Calculated properties

A sheet of HfSnSe2Te2 (on the lattice of HfTiSe2Te2) was studied in HSEsol (remark: doubtful: this k-mesh is coarse for a metal), where its vacuum work function equals 4.9 eV. Within PBEsol, HgZn (P-6m2) is found to have a density of states within about 0.2 eV of the Fermi energy of 0.307 states/eV per atom. Within LAK, AgPb₂Sn₂ (No. 37) is found to have a density of states within about 0.2 eV of the Fermi energy of 0.516 states/eV per atom. Within PBEsol, cubic Rb₂KFeF₆ is found to have a theoretical band-gap energy of 1.4 eV. Zn3Sb2P4 (P-43m) was studied in r2SCAN, where its volume equals 24 Å^3/atom. Within PBEsol, B1 aluminum nitride ((111) biaxial strain, ε∥ = +2%, ε⊥ = 0) is found to have an E_strain of 14.24 meV/atom and a mean biaxial stress (tension positive) of 13.42 GPa. SbBiN₂O (No. 9) (+5.4% shear deformation between [010] and [001]) was studied in LDA, where its E_strain equals 3.912 meV/atom and its shear stress component equals 1.456 GPa. In₄AuSb₅ (No. 8) (same cell size and shape as In₄GaSb₅) was studied in PBE, where its mean nearest-neighbour (NN) spacing equals 2.801 Å and its ⟨dNN⟩ (Au site, 4-fold coordination) equals 2.695 Å. cubic sodium selenoantimonate (No. 217) ((001) biaxial strain, ε∥ = +2.4%, ε⊥ = 0) was studied in PBE (remark: doubtful), where its average ε∞ equals 5.738 and its polarization-averaged long-wavelength refractive index equals 2.395. Li₂InFeO₄ (No. 119) was studied in SevenNet-0 (machine-learned potential), where its elastic stiffness coefficient c44 equals 65.49 GPa. CoCu₃ (No. 166) was studied in PET-OMat-S (machine-learned potential), where its volume equals 12 Å^3/atom. Within PET-MAD-S 1.6 (machine-learned potential), W₂NbCN₂ (No. 6) is found to have a volume of 11 Å^3/atom.